First-principles data

Q: What does r²SCAN give for YLuSi2O7 (C2) (uniaxial strain ε = -0.8% along [001])?
A: The directionally averaged hole effective mass (harmonic mean) is 2.452 m_e, the total energy per atom referenced to zero strain is 0.384 meV atom⁻¹ and the σ (uniaxial, tension positive) is -1.020 GPa.

Q: What does GGA-PBEsol give for Ca3Pb (Pm-3m) (-1.6% uniaxial strain along [001])?
A: The average Fermi velocity is 2.565 10⁵ m/s, the total energy per atom referenced to zero strain is 0.984 meV atom⁻¹ and the σ (uniaxial, tension positive) is -0.686 GPa.

Q: What does GGA-PBEsol give for Ga2AlN3 (P63mc) (+1.12% shear strain between [0001] and [11-20])?
A: The electron effective mass is 0.21 m_e.

Q: What does GGA-PBE give for CuAsF4 (Cmmm) (at 3 GPa) (remark: doubtful)?
A: The density of states N(E) averaged over approximately EF ± 0.2 eV is 0.474 states/eV per atom.